DFT results

At the r2SCAN+rVV10 level, orthorhombic Au<sub>4</sub>AgGa (Cmmm, #65) shows a cell volume per atom of 17.0 Å³ per atom.

At the PBEsol level, Y3Sc2SiTe5 (C2/m) (+1.6% biaxial strain in the (010) plane) shows a mean density of states in a window of roughly ±0.4 eV centred on E<sub>F</sub> of 0.307 states/eV per atom, a total energy per atom referenced to zero strain of 6.009 meV per atom and an average of the two in-plane principal stresses (tension taken as positive) of 2.016 GPa.

According to r2SCAN, D022 VAl3 (I4/mmm) has a spectral reflectance at 589 nm of 53.73 %, a refractive index at a wavelength of 589 nm of 5.306, an Im(ñ) at 589 nm of 2.470, a refractive index at a wavelength of 193 nm of 1.073 and an Im(ñ) at 193 nm of 3.274.

At the PBEsol level, tetragonal CaAuGa<sub>6</sub> (P4/mmm, #123) (at 5 GPa) shows a mean density of states in a window of roughly ±0.2 eV centred on E<sub>F</sub> of 0.236 states/eV per atom.

At the SevenNet-0 (machine-learned potential) level, orthorhombic Mo<sub>4</sub>Ir<sub>2</sub>PtAg (Pmm2, #25) (+2.25% biaxial strain in the (001) plane) shows a cell volume per atom of 15.8 Å³ per atom.

According to PET-OMat-S (machine-learned potential), Rh4NiPt5 (P3m1) has a second-order elastic constant C<sub>44</sub> of 21.99 GPa, a polycrystalline Poisson's ratio ν (Hill average) of 0.398, a longitudinal sound velocity v<sub>l</sub> (polycrystalline) of 4.252 km s⁻¹, a v<sub>t</sub> (polycrystal) of 1.749 km s⁻¹ and a θ<sub>D</sub> from elastic constants of 240.6 K.

At the r2SCAN+rVV10 level, WSn2S6 (C2/m) shows a cell volume per atom of 22.3 Å³ per atom.

According to SevenNet-l3i5 (machine-learned potential), Sc3TiO (Pm-3m) (remark: not the ground state) has a cell volume per atom of 17.9 Å³ per atom.